First-principles data

Crystal & Symmetry & Theory & Result \\
\hline
RuV$_{2}$O$_{6}$ & P4$_{2}$/mnm & DFT (r2SCAN) & highest magnetic moment on any atom 0.78 Bohr magnetons; magnetic polarization J 0.00 T; modulus of the electron spin polarization P(E$_{F}$) 100 % \\
Sr$_{3}$Cr$_{2}$O$_{5}$ & Immm & DFT (r2SCAN) & highest magnetic moment on any atom 2.71 Bohr magnetons; magnetic polarization J 0.00 T; ferromagnetic stabilization energy relative to the lowest competing magnetic order -295 meV per magnetic atom \\